r²SCAN+rVV10 gives Sr2PaP3 (strontium protactinium phosphide) [C2/m] a volume of 26.6 Å³ per atom.

r²SCAN+rVV10 gives KSmO2 (potassium samarium oxide) [R-3m] a volume of 16.8 Å³ per atom.

r2SCAN meta-GGA gives Ti7Si4N13 [R-3m] a volume of 10.0 Å³ per atom.

r2SCAN meta-GGA predicts that Sc2Ti5O13 [P-1] has a volume of 10.9 Å³ per atom.